[RPBE//rev-vdW-DF2] Al(CH3)2Cl adsorbed on Al/Sc-terminated Al3Sc(111) precovered with 2.5 (MeCp) per nm², surface cell area 2.03 nm² (remark: the same calculation in rev-vdW-DF2 missed its lab check on clean surfaces; the surface itself rearranges; the layer rearranges into a higher form than its reference, and a lower one may exist; may include a further rebuilding of the surface): adsorption energy (negative if bound) = 0.68 eV